[r2SCAN] orthorhombic La3Au2N [Cmcm, #63]: width of hyperbolic range = 0.00 eV, mean interband ε2 from 800 to 2500 nm = 32
[r2SCAN] tetragonal Nb2VZn [P4/mmm, #123]: width of hyperbolic range = 0.00 eV, mean interband ε2 from 800 to 2500 nm = 41